(112̄0)-oriented MoN₂Ti surface (P6̄m2), 7.2 Å film
functional: DFT-LDA
density of states within about 0.2 eV of the Fermi level: 0.655 states/eV per atom

HfO₄W, (010) film, about 10 Å thick ({110} on the underlying tetragonal axes), with S for the outermost O
functional: GGA-PBE
density of states within about 0.2 eV of the Fermi level: 0.603 states/eV per atom

FeNi2 (I4/mmm)
functional: GGA-PBE
density of states within about 0.2 eV of the Fermi level: 0.824 states/eV per atom
mean Fermi velocity: 3.626 10⁵ m/s
spin polarisation near the Fermi level: -58.66 %
shear modulus (Hill average): 86.96 GPa
Young's modulus (Hill average): 226.3 GPa
elastic constant C11: 342.5 GPa

face-centered tetragonal In
functional: PBEsol+D3(BJ)+SOC
density of states within about 0.2 eV of the Fermi level: 0.472 states/eV per atom
mean Fermi velocity: 14.72 10⁵ m/s

(010)-oriented C₅Ta₄Zr surface (Immm), 6.8 Å film
functional: GGA-PBE
density of states within about 0.2 eV of the Fermi level: 0.345 states/eV per atom

(110)-oriented bcc Fe surface (Im3̄m), 5.9 Å film
functional: GGA-PBEsol
remark: doubtful
density of states within about 0.2 eV of the Fermi level: 1.160 states/eV per atom

Pt₃Se₄Te₂ (P3m1)
functional: PBE+D3(BJ)
density of states within about 0.2 eV of the Fermi level: 0.338 states/eV per atom

(010)-oriented N₃Nb₂Ti surface (Cmcm), 7.6 Å film
functional: vdW-DF-C09
density of states within about 0.2 eV of the Fermi level: 0.469 states/eV per atom

(110)-oriented MoNTi surface (I4₁md), 7.4 Å film
functional: optB88-vdW
density of states within about 0.2 eV of the Fermi level: 0.930 states/eV per atom

GeSi₃Ti₂ (C2)
functional: GGA-PBEsol
density of states within about 0.2 eV of the Fermi level: 0.360 states/eV per atom

(110)-oriented MoSi₄W surface (P4/mmm), 6.8 Å film
functional: GGA-PBE
density of states within about 0.2 eV of the Fermi level: 0.645 states/eV per atom

(0001)-oriented δ-Al₃Pd₂ surface, 10.4 Å film
functional: GGA-PBE
density of states within about 0.2 eV of the Fermi level: 0.231 states/eV per atom

NbMo, (010) film, about 9 Å thick ({110} on the underlying cubic axes), with Ti for the outermost Mo
functional: GGA-PBE
density of states within about 0.2 eV of the Fermi level: 1.425 states/eV per atom

(112̄0)-oriented WC-type NNb surface (P6̄m2), 8.8 Å film
functional: PW91
density of states within about 0.2 eV of the Fermi level: 0.549 states/eV per atom

Ni2InSb (Pmn21)
functional: AM05
density of states within about 0.2 eV of the Fermi level: 0.382 states/eV per atom

rock-salt LuBi (Fm-3m), (001) surface, 9.2 Å film
functional: DFT-LDA
density of states within about 0.2 eV of the Fermi level: 0.154 states/eV per atom

simple cubic Ge (Pm-3m), (111) surface, 6.2 Å film
functional: GGA-PBE
density of states within about 0.2 eV of the Fermi level: 0.760 states/eV per atom

PdS₅SeTa₂ (Cm), sheet, 1 layer
functional: DFT-LDA
remark: doubtful: the k-mesh, or the interpolation on it, may be too coarse
density of states within about 0.2 eV of the Fermi level: 0.144 states/eV per atom

(001)-oriented rutile-type O₂Ru surface, 7.7 Å film
functional: GGA-PBEsol
density of states within about 0.2 eV of the Fermi level: 0.501 states/eV per atom

(110)-oriented AuIrMn₂ surface (P4/mmm), 4.0 Å film
functional: GGA-PBEsol
remark: not the ground state
density of states within about 0.2 eV of the Fermi level: 0.927 states/eV per atom
spin polarisation near the Fermi level: 27.90 %
largest spin moment on one atom: 3.780 μB

(101̄0)-oriented hcp Hf surface (P6₃/mmc), 5.5 Å film
functional: GGA-PBE
density of states within about 0.2 eV of the Fermi level: 1.454 states/eV per atom

(101̄0)-oriented CHfN₂Ti₂ surface (P3̄m1), 10.6 Å film
functional: WC
density of states within about 0.2 eV of the Fermi level: 0.352 states/eV per atom

Co2NiSi6 (P-3m1), (11-20) surface, 7.5 Å film
functional: DFT-LDA
density of states within about 0.2 eV of the Fermi level: 0.515 states/eV per atom

(101̄0)-oriented FeMnTe₂ surface (P3̄m1), 14.4 Å film
functional: GGA-PBE
remark: doubtful
density of states within about 0.2 eV of the Fermi level: 0.707 states/eV per atom
spin polarisation near the Fermi level: -4.94 %